MnFeSn₂ (#225); HSE06 (remark: without LO-TO splitting); top optical phonon 137 cm-1